{"formula": "SrVF6 (strontium vanadium fluoride)", "sg": "P-1, triclinic", "xc": "r2SCAN+U", "shortest V–F bond length [Å]": 1.81, "shortest Sr–F bond length [Å]": 2.64}
{"formula": "BiGaAsO6", "sg": "P-31c, trigonal", "xc": "r²SCAN", "imaginary dielectric function ε2 (interband only) at 3 eV": 1.7, "imaginary dielectric function ε2 (interband only) at 5 eV": 0.77}
{"formula": "Sr4CuFe3O12 (strontium copper iron oxide)", "sg": "Im-3m, cubic", "xc": "r2SCAN+U", "shear modulus [GPa]": 89.3, "modulus of elasticity in tension [GPa]": 223, "Poisson ratio": 0.25, "theoretical density [g/cm^3]": 5.68, "modulus of hydrostatic compression [GPa]": 148, "universal elastic anisotropy index": 0.12}
{"formula": "intermetallic Sc3Pd4In4", "sg": "Immm, orthorhombic", "xc": "r²SCAN", "L* (CIELAB colour)": 79, "CIE 1976 a* coordinate": 2, "CIE 1976 b* coordinate": 9, "CIELAB chroma C*": 9}